Computed values

monolayer ZrSSe on monolayer SnS2, S-Zr-Se from the bottom, in the stacking halfway between AbC AcB and AbC BaC (site letters run upward, cations lowercase and anions uppercase, layers constrained to equal in-plane lattice constants) was studied in HSE06-D3(BJ) on r2SCAN+rVV10 geometries (remark: not checked against measurements; sensitive to the layer spacing, which this method didn't relax), where its E_tot − E_tot(AbC AcB stacking) equals 12.17 meV per unit cell.